Calculated properties

At the one-shot HSE06 on r²SCAN+rVV10 orbitals and geometries level, a free-standing (010) film of 6 cation layers cut from non-polar orthorhombic (Pbcn) ZrO2 (indexed on a 5.0 × 5.6 × 5.2 Å cell, with 2 H2O taken up on each face per 26 Å² cell) (remark: not checked against measurements; the Pbcn crystal isn't quite a minimum; it may have no barrier to the lower form; only metastable) shows an E − E_ref (ref.: bulk monoclinic P21/c with isolated H2O at 0 K) of 112.5 meV per cation.
At the RPBE//rev-vdW-DF2 level, TaI5 on CH3-covered, Al-terminated Al3Ta(110) (CH3 coverage 7.2 nm⁻²) (in-plane cell area 1.4 nm²) (remark: the same calculation in rev-vdW-DF2 missed its lab check on clean surfaces; the layer has a lower arrangement that the search missed) shows an Ead (negative = bound) of 0.49 eV.
According to LAK on r²SCAN geometries, a Ga atom (neighbours O at 1.83, 1.89, 1.95 and 2.08 Å; H at 1.79 Å; nearest metal In at 3.06 Å; 1.79 Å from the defect) at an O vacancy holding one H (charge +1; as H on metal; the missing O was bonded to 1 In, 1 Ga and 1 Zn; nearest metals Ga at 1.8 Å, In at 2.1 Å, Zn at 2.3 Å, Ga at 3.1 Å and In at 3.7 Å) in amorphous In-Ga-Zn oxide (In:Ga:Zn = 3:2:1) (remark: such values missed their lab check; a learned potential made the glass) has a NQCC C_Q for Ga-71 of -9.1 MHz and an asymmetry parameter η of the electric field gradient tensor of 0.86.
At the PBEsol level, the Zn solute atom at the (100) surface of Cu [Fm-3m] (surface: vicinal (9 -1 1), unreconstructed, step direction: [011], terrace width: 11.4 Å, line density: 1 Zn per 7.6 Å of step, site: step edge, substituting Cu) shows a z − z(unrelaxed step edge) of -0.01 angstrom, an in-plane offset Δx from the unrelaxed step edge in the step-down direction of -0.02 angstrom and a closest Zn-Cu contact of 2.51 angstrom.